First-principles data

formula & symmetry & system & theory & remark & result \\
\hline
orthorhombic AgCNS & Pnnm, #58 & -2% isotropic strain within the (001) plane & DFT-r2SCAN & - & E(ε) − E(0) 1.622 meV/atom; direction-averaged in-plane stress σip (positive for tension) -0.633 GPa \\
Ti4Pt4SnSi3 (titanium platinum tin silicide) & P-43m, #215 & - & LAK & - & electron effective mass 0.62 m_0 \\
MgZnSe2 (magnesium zinc selenide) & P3m1, #156 & - & DFT-PBEsol & - & static dielectric constant 8.8 \\
Hf4O & Pm-3m & - & WC & - & electronic density of states near the Fermi level (within about 0.2 eV) 0.723 states/eV per atom \\
Ni-Co compound NiCo3 & Pmmm, #47 & - & DFT-PBEsol & - & ΔHf 0.01 eV atom⁻¹ \\
AlIn3NP2As & Pm & - & DFT-HSE06 & doubtful: it includes the strain energy of another functional's geometry & ΔHf -0.21 eV atom⁻¹ \\
RbKAu4P2 & I-4 & - & evGW0@r²SCAN & - & calculated electronic band gap 0.89 eV \\
Y-Zn compound YZn5 & P6/mmm, #191 & - & r²SCAN+SOC & - & electronic density of states near the Fermi level (within about 0.2 eV) 0.288 states/eV per atom \\
LuBi3O4Br4 & I4mm & - & SevenNet-l3i5+D3(BJ) (machine-learned potential) & - & incompressibility 38 GPa \\
Na4BaSb2 (sodium barium antimonide) & R-3m, #166 & - & DFT-r2SCAN & - & calculated electronic band gap 1.37 eV \\
LaLu2F3At6 & Cm & - & r²SCAN+D3(BJ) & - & density 8.274 g/cm^3; nearest-neighbor distance averaged over all atoms 2.765 Å; unit-cell edge length a 7.188 Å; b-axis length 12.45 Å; c-axis lattice parameter 8.446 Å; interaxial angle β in the conventional cell 106.5 ° \\
ZrGe4SiN8 & R3m, #160 & - & DFT-PBEsol & without LO-TO splitting & ω_max(Γ) 875 cm⁻¹ \\